At the r2SCAN+SOC level, Ge<sub>3</sub>Si<sub>13</sub> in P1, #1 (remark: The undoped crystal's own electrons and holes change the coefficient by 10 μV/K or more up to 10¹⁹ per cm³ at 900 K, and the second set's often at heavier doping and lower temperature too. Those values hang on the gap, and on giving electrons and holes the same relaxation time. r2SCAN usually makes a gap too narrow. HSE06 gives these bands a gap of 1.06 eV) shows an undoped Seebeck coefficient at 600 K in the density-of-states scattering model of 82 μV/K and an undoped Seebeck coefficient at 900 K in the density-of-states scattering model of 68 μV/K.
At the HSE06+SOC level, Ag<sub>2</sub>GeTe<sub>2</sub>S in Cmc2<sub>1</sub>, #36 shows an undoped Seebeck coefficient at 600 K in the density-of-states scattering model of -505 μV/K and an undoped Seebeck coefficient at 900 K in the density-of-states scattering model of -341 μV/K.
At the r2SCAN+SOC level, Sb<sub>2</sub>TeSe<sub>2</sub> in R-3m, #166 (remark: The undoped crystal's own electrons and holes change the coefficient by 10 μV/K or more up to 10¹⁹ per cm³ at 600 K and up to 10¹⁹ at 900 K, and the second set's often at heavier doping and lower temperature too. Those values hang on the gap, and on giving electrons and holes the same relaxation time. r2SCAN usually makes a gap too narrow. HSE06 gives these bands a gap of 0.50 eV) shows an undoped Seebeck coefficient at room temperature in the density-of-states scattering model of -322 μV/K, an undoped Seebeck coefficient at 600 K in the density-of-states scattering model of -200 μV/K and an undoped Seebeck coefficient at 900 K in the density-of-states scattering model of -136 μV/K.
According to HSE06+SOC, Hg<sub>2</sub>ZnTe<sub>3</sub> in Cc, #9 has an undoped Seebeck coefficient at room temperature in the density-of-states scattering model of -598 μV/K, an undoped Seebeck coefficient at 600 K in the density-of-states scattering model of -284 μV/K and an undoped Seebeck coefficient at 900 K in the density-of-states scattering model of -186 μV/K.
At the r2SCAN+SOC level, BeP<sub>2</sub> in P2<sub>1</sub>/c, #14 shows an undoped Seebeck coefficient at 600 K in the density-of-states scattering model of 58 μV/K and an undoped Seebeck coefficient at 900 K in the density-of-states scattering model of 38 μV/K.
According to r2SCAN+SOC, SrIn2N2 in P63/mmc (remark: The undoped crystal's own electrons and holes change the coefficient by 10 μV/K or more up to 10¹⁹ per cm³ at 900 K, and the second set's often at heavier doping and lower temperature too. Those values hang on the gap, and on giving electrons and holes the same relaxation time. r2SCAN usually makes a gap too narrow. HSE06 gives these bands a gap of 1.12 eV) has an undoped Seebeck coefficient at 600 K in the density-of-states scattering model of -512 μV/K and an undoped Seebeck coefficient at 900 K in the density-of-states scattering model of -341 μV/K.
At the r2SCAN+SOC level, Cd<sub>2</sub>ZnSe<sub>3</sub> in Imm2, #44 shows an undoped Seebeck coefficient at 600 K in the density-of-states scattering model of -949 μV/K and an undoped Seebeck coefficient at 900 K in the density-of-states scattering model of -628 μV/K.
According to r2SCAN+SOC, monoclinic CoSb2 in P21/c (remark: The undoped crystal's own electrons and holes change the coefficient by 10 μV/K or more up to 10²⁰ per cm³ at 300 K, up to 10²⁰ at 600 K and up to 10²¹ at 900 K, and the second set's often at heavier doping and lower temperature too. Those values, of which some even have their sign reversed, hang on the overlap, and on giving electrons and holes the same relaxation time. HSE06 gives these bands no gap) has an undoped Seebeck coefficient at room temperature in the density-of-states scattering model of 56 μV/K, an undoped Seebeck coefficient at 600 K in the density-of-states scattering model of 58 μV/K and an undoped Seebeck coefficient at 900 K in the density-of-states scattering model of 40 μV/K.
According to r2SCAN+SOC, In<sub>2</sub>SiTe<sub>6</sub> in C2/c, #15 (remark: The undoped crystal's own electrons and holes change the coefficient by 10 μV/K or more up to 10¹⁹ per cm³ at 900 K, and the second set's often at heavier doping and lower temperature too. Those values, of which some even have their sign reversed, hang on the gap, and on giving electrons and holes the same relaxation time. r2SCAN usually makes a gap too narrow. HSE06 gives these bands a gap of 1.22 eV) has an undoped Seebeck coefficient at 600 K in the density-of-states scattering model of -522 μV/K and an undoped Seebeck coefficient at 900 K in the density-of-states scattering model of -338 μV/K.
At the HSE06+SOC level, CaCd<sub>2</sub>P<sub>2</sub> in P-3m1, #164 shows an undoped Seebeck coefficient at 900 K in the density-of-states scattering model of -852 μV/K.
According to r2SCAN+SOC, In<sub>2</sub>SiTe in I-42d, #122 (remark: The undoped crystal's own electrons and holes change the coefficient by 10 μV/K or more up to 10¹⁸ per cm³ at 900 K, and the second set's often at heavier doping and lower temperature too. Those values hang on the gap, and on giving electrons and holes the same relaxation time. r2SCAN usually makes a gap too narrow. HSE06 gives these bands a gap of 0.98 eV) has an undoped Seebeck coefficient at 600 K in the density-of-states scattering model of -611 μV/K and an undoped Seebeck coefficient at 900 K in the density-of-states scattering model of -408 μV/K.
At the r2SCAN+SOC level, CsPt<sub>2</sub>Se<sub>3</sub> in R-3m, #166 (remark: The undoped crystal's own electrons and holes change the coefficient by 10 μV/K or more up to 10¹⁹ per cm³ at 900 K, and the second set's often at heavier doping and lower temperature too. Those values, of which some even have their sign reversed, hang on the gap, and on giving electrons and holes the same relaxation time. r2SCAN usually makes a gap too narrow. HSE06 gives these bands a gap of 1.59 eV) shows an undoped Seebeck coefficient at 600 K in the density-of-states scattering model of -871 μV/K and an undoped Seebeck coefficient at 900 K in the density-of-states scattering model of -597 μV/K.